Calculated properties

crystal; space group; case; theory; remark; result
thermal ALD of ZrAl3 on Al-terminated D023-ZrAl3(110) from ZrBr4, then Al(CH3CH(CH2)CH3)3; -; doses: 10 Pa for 2 s then 100 Pa for 10 s, with 5 s purges; a mean-field microkinetic model on rev-vdW-DF2 (worse than guessing on published processes); "this model missed its lab check; the cycles deposit an excess of the co-reactant's metal, off the film's composition; the co-reactant alone keeps depositing its own metal"; "net Al atom uptake per ALD cycle at 200 °C 71000 atoms/nm²; net Zr atom uptake per ALD cycle at 200 °C 3.9 atoms/nm²"
CdTe; -; fluorine at the tellurium position (F_Te), total spin moment of 1 μB in the 0 charge state and 0 μB in the -1 charge state; HSE; "one charge is never the lowest (negative U); it has rearranged away from the named sites; such values missed their lab check"; PL FWHM (0 K, hole capture, initial charge -1) 0.15 eV
W2N; I4_1/amd; substrate-free layer, 0.38 nm thick, parallel to the (101) plane, 6-atomic-layer slab, W-terminated on both sides, each cut 0.94 Å above the next N/W layer, transport along [010] at 300 K; PBEsol on rescaled r2SCAN geometries; not checked against measurements; "ballistic Landauer conductance per width 3.55 G₀/nm; ballistic Landauer conductance per cross-sectional area G/A 0.733 ×10¹⁵ S/m²; ballistic conductance per area normalized to the bulk value 0.799; relative conductivity σ/σ_bulk (constant-τ approximation, same τ for both) 0.371"
β-Si3N4; -; rhenium at the silicon position (Re_Si), charge +1, spin 1, about Cs symmetry, nucleus: Si with 4 N at 1.71 to 1.75 Å, 3.15 Å from the atom with the most spin; r2SCAN on HSE06 geometries; -; net spin within the atom's Voronoi cell 0.010 electrons
Si; -; fluorine in an interstitial position paired with substitutional platinum (F_i–Pt_Si), net spin moment: 0 μB for charge +1, 1 μB for charge 0, metastable defect configuration for charge +1; HISS + one-dimensional multiphonon theory with HSE06 coupling; "from an extrapolated curve; other routes probably dominate; such values missed their lab check badly, and real capture can be far faster"; "direct MPE electron capture cross section at 300 K (initial charge +1) 1.4e-22 cm²; direct NMP hole capture cross section, 300 K, charge state 0 5.4e-22 cm²"
C-type Y2O3; -; fluorine at the oxygen position paired with aluminum at the yttrium position (F_O–Al_Y), charge -1, C1 symmetry, local vibrational mode: the 2nd highest of 2; PBEsol at r2SCAN's lattice; "its lab check passed, but had no case like this; the structure may be metastable in r2SCAN; may lie within the host's longitudinal optical band"; harm. freq. 619 cm^-1
ZrSiO4; I41/amd; N on O's site, net spin 1 μB at charge +2 and 0 μB at charge +1, in a metastable form at charge +2; DD-r2SCAN; "one charge is never the lowest (negative U); the same atoms are lower as another defect; such values missed their lab check"; emission linewidth at 0 K for electron capture by the +2 charge state 0.68 eV
CH3C(CH2)NC(CH2)NCH(CH2)CH2(ads) → CH2CH(CH2)NC(CH2)NC(CH2)CH2(ads) + H(ads) on NiSi(010) (Ni/Si termination, b < a < c); -; -; rev-vdW-DF2; not checked against measurements; reaction energy relative to isolated adsorbed species, without coadsorbate interactions -0.16 eV
bulk GaSb (F-43m) in which 3.12% of the gallium sites are occupied by scandium (impurity density 5.5×10²⁰ cm⁻³); -; periodic impurity array (q = 0), undoped r2SCAN+rVV10 latt. params., w/o SOC; r²SCAN; not checked against measurements; dopant scattering strength for electrons 0.14 eV from the band edge at scattering vector 0.89 Å⁻¹, as rms matrix element times cell volume 68 eV Å³
4H-SiC; -; iridium in an interstitial position (Ir_i), 4H structure, spin-1/2 center with net charge +2 and roughly Cs symmetry; HSE; "this charge is never the stable one; sensitive to the k-mesh"; "total carbon spin population 0.27 electrons; total iridium spin population 0.47 electrons; total silicon spin population 0.26 electrons"
clean InAs(110) surface; -; reaction Sn (adatom) + In (top layer) → Sn (top layer) + In (adatom) (incorporation of an adatom), surface supercell of 1.57 nm²; r2SCAN+rVV10; not checked against measurements; energy of incorporation, negative when favorable -0.43 eV
zinc-blende ZnS; F-43m; interstitial As, in the growth that favours it most, with chemical potentials relative to the elements of 0 eV for As; r2SCAN with HSE06 band edges; "a lower state may be missing; an unsure finite-size correction; the guest may have taken a host atom's site; not checked against measurements"; defect formation energy at the valence band maximum (q = +3) 1.36 eV
regular Hf-O bond near the o-Hf0.5Zr0.5O2(100)/a-SiO2 interface; -; 0.2 Å into the orthorhombic Hf0.5Zr0.5O2 from interface 1, total charge 0, reaction: among the atoms of Hf-O + HF, a step that breaks Zr-O, Hf-O, Hf-O, Hf-O, Si-O and F-H and forms Zr-O, Hf-O, Hf-O, Si-F and O-H; r2SCAN+rVV10 + transition-state theory with a kT/h prefactor; "one path at one site in one model; a more direct path may be much lower; an end point may not be fully relaxed; the path dips below its end; not checked against measurements"; "log10 of the backward rate constant in s⁻¹, including ZPE correction, at 125 °C -5.0; log10 of the backward rate constant in s⁻¹, including ZPE correction, at 400 °C 2.5"
bare diamond(100), with symmetric dimers (2×1); -; "Cl atom (bonded to Hf; Cl-Hf 2.31 Å; one of 2 alike) of intact adsorbed HfCl4, at a coverage of 0.99/nm²"; r2SCAN on r2SCAN+rVV10 geometries; a lower magnetic state wasn't used; "ground-state Bader charge of Cl -0.57 e; Bader atomic charge q(Cl) in the core-hole final state, hole charge counted 0.10 e; increase in the adsorbate's Bader electron population with the core hole (an overestimate of the charge transfer) 0.18"
OH⁻-induced Si–O bond scission in Si(CH3)(OH)2–OSiH3 (low-k OSG cluster model) in aqueous solution; -; microsolvated by 2 extra waters, 1 mol/L etchant, associative route; r2SCAN-D4/SMD//B3LYP-D4; this method missed its lab check; "Gibbs energy change ΔG for forming the prereaction complex from the separated reactants at 25 °C -20.8 kJ mol⁻¹; ΔG of TS1 for Si-O bond formation at 25 °C with respect to the separate reactants 33.3 kJ mol⁻¹; G_rel of the intermediate (adduct, 25 °C, separated reactants as reference) 17.8 kJ mol⁻¹; ΔG‡(TS2) with respect to the separated reactants for Si–O bond scission at 25 °C 27.0 kJ mol⁻¹; Gibbs free energy of the product complex relative to the separated reactants at 25 °C -33.1 kJ mol⁻¹"
initially clean monoclinic WO3(001) with 5.5 × 10¹⁴ O atoms per cm² replaced, each by 2 F atoms; -; cell area 1.08 nm²; rev-vdW-DF2//r2SCAN+rVV10; a rebuilt layer, which a real surface needn't reach; E_vac(modified) − E_vac(unmodified), each relative to the potential deep in the slab 0.89 eV
transition state of the gas-phase abstraction V(N(CH3)2)4 + H → V(CH3NCH2)(N(CH3)2)3 + H2; -; triplet channel; ωB97X-D3(BJ); -; "distance between the C and H atoms of the bond being broken 1.24 angstrom; MBO of the breaking C–H bond 0.64; forming H-H bond distance 1.10 angstrom; H-H Mayer bond order (forming bond) 0.31"
monoclinic HfO2; -; sulfur at the oxygen position paired with sulfur at the oxygen position (S_O–S_O), charge 0, on the O site with 3 Hf at 2.04 to 2.14 Å, atom: Hf with 5 O at 2.07 to 2.31 Å and 2 S at 2.39 to 2.43 Å, 2.4 Å from the defect; HSE06 ΔSCF on r2SCAN geometries; "such values missed their lab check, which had only other elements; the frozen core may make Hf's shifts 10 to 20% too large"; ΔEB(Hf 4f) relative to the perfect crystal -0.56 eV
InGaZnO4 (space group R3m) doped with 1.4×10²¹ cm⁻³ P on 11.1% of the Zn sites; -; Ga and Zn ordered into separate layers, periodic C1h impurity centers in the neutral charge state, lattice vectors from r2SCAN before doping, SOC off; LAK on r2SCAN geometries; "not checked against measurements; the host is distorted throughout the cell; another form is close in energy, and other methods may prefer it; the valence band edge is ill-defined"; "computed first moment of the lowest in-gap impurity band above the VBM 0.16 eV; computed minimum energy of the lowest impurity band in the band gap, measured from the valence band maximum 0.11 eV; computed top of the lowest impurity band in the band gap, measured from the valence band maximum 0.22 eV; occupancy of the lowest in-gap impurity band 100 %; percentage of the lowest impurity band in the gap residing on P 0.0 %; localization on the atoms neighbouring P of the lowest in-gap impurity band 28 %"
AlAs; F-43m; As recoil, struck atom coordinated to 4 Al, 144 atoms per cell, 0 K, momentum transfer along [-0.08 -1 -0.75], 33° off the direction to a bonded atom, As lying 4.0 Å downrange at a lateral offset of 0.6 Å; r2SCAN molecular dynamics; not checked against measurements; "threshold displacement energy for any permanent damage 44.8 eV; minimum recoil energy to create a vacancy–interstitial pair of either the recoiling atom or another atom 44.8 eV"
single Ru adatom on the Ta(110) surface alloy with 25 at.% Mn in the outermost layer; -; -; transition-state theory on PBEsol; "not checked against measurements; the clean slab's structure differs between functionals; the added element's arrangement is assumed"; "hopping rate per path in the easiest direction at 25 °C 1.7e-08 s⁻¹; hopping rate per path in the easiest direction at 100 °C 0.00020 s⁻¹; hopping rate per path in the easiest direction at 250 °C 8.6 s⁻¹; hopping rate per path in the easiest direction at 400 °C 3200 s⁻¹"
adsorbed MoOCl4 on Mo(321) with preadsorbed Si at 5.4 atoms/nm²; -; A = 1.11 nm²; RPBE//rev-vdW-DF2; "the same calculation in rev-vdW-DF2 missed its lab check on clean surfaces; it may split as it lands"; "adsorption energy ΔE_ads (exothermic negative) -2.19 eV; E_ads − E_ads(clean surface), positive if weaker 2.46 eV"
NiGe; Pnma; MnP-type structure, axes b < a < c, in tension along [100], other stresses relaxed; r²SCAN; -; "σ_true at 1% tensile strain 1.40 GPa; σ_true at 2.5% tensile strain 2.60 GPa; σ_true at 5% tensile strain 4.81 GPa; σ_true at 7.5% tensile strain 6.71 GPa; σ_true at 10% tensile strain 8.11 GPa; σ_true at 12.5% tensile strain 9.54 GPa"
A-La2O3; -; iron at the lanthanum position (Fe_La), total spin moment of 5 μB in the 0 charge state and 4 μB in the -1 charge state; HISS + one-dimensional multiphonon theory with HSE06 coupling; "the carrier changes its orbital on the way; one vibration describes it poorly; the host also self-traps holes; other routes probably dominate; such values missed their lab check badly, and real capture can be far faster"; direct NMP hole capture cross section, 300 K, charge state -1 5.4e-22 cm²
Cl/RuAl(110) (Al–Ru-terminated surface); -; Cl areal density 1.3 nm⁻², minimum-energy site; r2SCAN+rVV10 on rescaled rev-vdW-DF2 geometries; "the same calculation in rev-vdW-DF2 missed its lab check on pure metals; the slab may have a lower magnetic state"; binding energy of Cl with respect to gaseous HCl less half a H2 molecule, negative if exothermic -1.54 eV
an O vacancy near the interface of amorphous La2O3 on amorphous HfO2; -; 4.9 Å into the amorphous La2O3 from interface 1, at a site bonded to 4 La; TASK; "one site in one model; the same calculation in HSE06 missed its lab check"; effective U for charge state -1 0.36 eV
low-density non-crystalline InGaZnO4 (mass density 5.53 g/cm³); -; "O atom (bonded to 1 In and 3 Ga; 2.78 Å from the defect) at an O vacancy with one H 2.7 Å away (charge -1; as H on metal; the missing O was bonded to 1 Ga and 2 Zn; the metals nearest to the vacant site are Ga at 1.4 Å, Zn at 1.8 Å, Ga at 2.9 Å, Zn at 3.4 Å and Ga at 3.7 Å)"; r²SCAN; "such values missed their lab check; a learned potential made the glass; metals trap two of the electrons, and in HSE06 such forms are almost never as stable as charge +1"; "oxygen-17 quadrupolar coupling C_Q 2.56 MHz; quadrupolar asymmetry 0.59"
alpha-quartz SiO2; -; zirconium at the silicon position paired with hafnium at the silicon position (Zr_Si–Hf_Si), lowest formation energy configuration for each q; DD-r2SCAN; "the pair may not be bound; not checked against measurements"; E(0/+1) - E_VBM 2.57 eV
Nd:ZrO2 in the antipolar Pbca phase, 6.25 cation% Nd, with compensating V_O on 1.56% of O sites; -; on a (111) polar-phase template at +2% epitaxial strain, in its own energetically favored orientation, one Zr30Nd2O63 quasirandom configuration; HSE06 on r2SCAN+rVV10 geometries; not checked against measurements; ΔE relative to the polar Pca2_1 film 2.1 meV per formula unit
GaAs; -; gold at the gallium position (Au_Ga), total spin moment of 1 μB in the -1 charge state and 0 μB in the -2 charge state; HSE; -; "E(-2/-1) - E_VBM 0.73 eV; E_CBM - E(-2/-1) 0.62 eV"
fluorinated wurtzite ZnO(10-10), with 11.9 F per nm²; -; ligand transfer F* + TaCl5 → Cl* + TaFCl4, which hands Cl to a top Zn atom (originally bonded to 4 F and 1 O), 1.34 nm² cell; HSE06-D3(BJ)//r2SCAN+rVV10; "not checked against measurements; the surface is metastable, as it has a lower form"; "energy of the most strongly bound state found relative to the separated reactants -2.57 eV; ΔE_rxn from the most strongly bound state found to the separated products 1.74 eV"
Al(CH3)2Cl* → Al(CH3)2* + Cl* on Al-precovered Al/Co-terminated CoAl(110) (14.3 Al/nm²); -; A = 0.91 nm²; harmonic transition-state theory on r2SCAN+rVV10//rev-vdW-DF2; "the same calculation in rev-vdW-DF2 missed its lab check on clean surfaces' barriers; an adsorbed state may be short-lived; the slab's lower magnetic state isn't used; further bonds break past the saddle"; log10 of the site-normalized backward rate constant in s⁻¹ at unit coverages, 300 °C 11.9